r²SCAN predicts that brittle cleavage parallel to the (10-10) crystallographic plane of Ni<sub>2</sub>Al<sub>3</sub> in P-3m1 (D5₁₃ (Ni2Al3-type) structure, cleaved between planes 1.16 Å apart, Al-terminated on one side and mixed Ni/Al-terminated on the other) has a traction (at a rigid opening of 0.15 Å) of 13.6 GPa, a traction (at a rigid opening of 0.3 Å) of 21.4 GPa, a traction (at a rigid opening of 0.45 Å) of 25.4 GPa, a traction (at a rigid opening of 0.6 Å) of 26.2 GPa, a traction (at a rigid opening of 0.8 Å) of 25.1 GPa and a traction (at a rigid opening of 1.05 Å) of 21.7 GPa.